First-principles data

Calculations on an AB-type thermal ALD process for NiSi2 (A = Ni(Me-amd)2, B = Si2H6) on NiSi2(111) with Si termination (doses: 10 Pa for 2 s then 100 Pa for 10 s, with 5 s purges, Me-amd: N,N'-dimethylacetamidinate) with a mean-field microkinetic model on RPBE//rev-vdW-DF2 (worse than guessing on published processes) (remark: this model missed its lab check; growth from the precursor alone may be false; the precursor already loosens a ligand as it lands; the model has no sink for the precursor's carbon, so any that stays limits growth; saturation is unsure, as dense layers rebuild the surface; unlimited, CVD-like growth from an endless supply of gas, off the film's composition, with solid C favoured) yield a net Ni loading per cycle at T = 400 °C of 1.2 atoms/nm² and a net Si loading per cycle at T = 400 °C of 0.016 atoms/nm². Calculations on thermal ALD of Ni2Si on Ni-terminated δ-Ni2Si(100) (axes b < a < c) from Ni(iPr-amd)2, then SiH3Cl (doses: 10 Pa for 2 s then 100 Pa for 10 s, with 5 s purges, iPr-amd: N,N'-diisopropylacetamidinate) with a mean-field microkinetic model on optB88-vdW//rev-vdW-DF2 (worse than guessing on published processes) (remark: this model missed its lab check; growth from the precursor alone may be false; the model has no sink for the precursor's carbon, so any that stays limits growth; saturation is unsure, as dense layers rebuild the surface; unlimited, CVD-like growth from an endless supply of gas, off the film's composition, with solid C favoured; may be a numerical spike; the cycles swing, perhaps falsely, and their mean is taken) yield a net Ni loading per cycle at T = 100 °C of 0.53 atoms/nm² and a net Si loading per cycle at T = 100 °C of 0.56 atoms/nm². With a mean-field microkinetic model on optB88-vdW//rev-vdW-DF2 (worse than guessing on published processes), we obtain for thermal ALD of NiSi on Ni/Si-terminated NiSi(111) from Ni(iPr-amd)2, then SiH4 (doses: 10 Pa for 2 s then 100 Pa for 10 s, with 5 s purges, iPr-amd: N,N'-diisopropylacetamidinate) (remark: this model missed its lab check; growth from the precursor alone may be false; the precursor already loosens a ligand as it lands; the model has no sink for the precursor's carbon, so any that stays limits growth; no growth of NiSi, with solid SiC favoured; that may be false, as this functional puts deposition too far uphill) a net Ni loading per cycle at T = 300 °C of 0.00 atoms/nm² and a net Si loading per cycle at T = 300 °C of 0.00 atoms/nm².